DFT results

At the r2SCAN level, cleavage fracture on (100) planes in purple plague [Fm-3m] (cubic fluorite, opposite faces terminated by Al and Au respectively, layer spacing 1.50 Å at the cleavage plane) shows a dangling-bond density of the as-cut surface of 33.3 per nm² and a longitudinal elastic constant normal to the plane of 156 GPa.
According to r2SCAN, cleavage fracture on (10-10) planes in tungsten carbide [P-6m2] (WC structure, interlayer spacing of 1.68 Å at the cleavage plane before separation, one face C-terminated and the other W-terminated) has a dangling-bond density of the as-cut surface of 24.2 per nm² and a longitudinal elastic constant normal to the plane of 737 GPa.
According to r2SCAN, cleavage fracture on (101) planes in tungsten disilicide [I4/mmm] (C11b-type, Si/Si cleavage, interplanar distance 0.98 Å at the cut) has a dangling-bond density of the as-cut surface of 51.7 per nm² and a longitudinal elastic constant normal to the plane of 481 GPa.
According to r2SCAN, cleavage fracture on (-111) planes in hafnium oxide [P21/c] (baddeleyite-type, setting with a < b < c and β = 100°, cut at an interlayer spacing of 0.67 Å, O termination on both faces) has a dangling-bond density of the as-cut surface of 18.3 per nm² and a longitudinal elastic constant normal to the plane of 378 GPa.
According to r2SCAN, cleavage fracture on (0001) planes in silicon nitride [P63/m] (β-Si3N4 structure, cleaved at an interlayer spacing of 1.45 Å, each surface terminated by both Si and N) has a dangling-bond density of the as-cut surface of 12.0 per nm² and a longitudinal elastic constant normal to the plane of 573 GPa.
At the r2SCAN level, cleavage fracture on (100) planes in copper [Fm-3m] (fracture between adjacent planes of atoms initially 1.79 Å apart) shows a dangling-bond density of the as-cut surface of 62.7 per nm² and a longitudinal elastic constant normal to the plane of 202 GPa.
At the r2SCAN level, cleavage fracture on (210) planes in titanium nitride [Fm-3m] (cleavage across an interplanar gap of 0.95 Å, exposing Ti and N atoms on each side) shows a dangling-bond density of the as-cut surface of 30.0 per nm² and a longitudinal elastic constant normal to the plane of 587 GPa.
According to r2SCAN, cleavage fracture on (111) planes in nickel monoaluminide [Pm-3m] (split across an interplanar gap of 0.83 Å, exposing nickel on one face and aluminum on the opposite face) has a dangling-bond density of the as-cut surface of 84.7 per nm² and a longitudinal elastic constant normal to the plane of 355 GPa.
At the r2SCAN level, cleavage fracture on (311) planes in calcium fluoride [Fm-3m] (fluorite, corrugated cut, interlock depth 0.82 Å, F termination on both faces) (remark: this cut was chosen for its relaxed work, and a flat one may break fewer bonds) shows a dangling-bond density of the as-cut surface of 61.2 per nm².
According to r2SCAN, cleavage fracture on (111) planes in gold [Fm-3m] (fracture between adjacent planes of atoms initially 2.38 Å apart) has a dangling-bond density of the as-cut surface of 40.7 per nm² and a longitudinal elastic constant normal to the plane of 185 GPa.
According to r2SCAN, cleavage fracture on (110) planes in silicon carbide [F-43m] (cleavage across an interplanar gap of 1.54 Å, exposing Si and C atoms on each side) has a dangling-bond density of the as-cut surface of 14.9 per nm² and a longitudinal elastic constant normal to the plane of 537 GPa.
According to r2SCAN, cleavage on the (100) plane of Ga2O3 [C2/m] (β-gallia-type structure, axes b < c < a, β = 104°, cut between atomic planes 1.83 Å apart, with O outermost on both sides) has a dangling-bond density of the as-cut surface of 11.3 per nm² and a longitudinal elastic constant normal to the plane of 241 GPa.